2H-tungsten diselenide, vacancy–O complex (Vac_W–O_Se), 2H polytype, at the measured lattice, charge -1, Cs symmetry; DFT-r2SCAN (remark: the ground state's spin is unsure); mean distance from O to 2 W neighbours (for the defect's O): 1.952 Å; net spin moment: 1 μB